Simulation summary

Hg(IO3)2 [P21/c] by r²SCAN+rVV10 -> lowest zone-center optical phonon frequency 30 cm-1, highest Γ-point phonon frequency including LO–TO splitting 815 cm-1, lowest principal value of static εr 10.33